Simulation summary

At the HSEsol level, P substituting for Se in a sheet of HfPtS3Se (25% P) (remark: doubtful) shows an ionisation energy of 6.7 eV.